First-principles data

CaF2(111), ligand transfer F* + Hhfac → hfac* + HF, which hands hfac to a top Ca atom (originally bonded to 7 F), surface unit cell of 1.52 nm²
functional: r2SCAN+rVV10
product-state O-Ca distance between the atoms intended to bond: 3.48 Å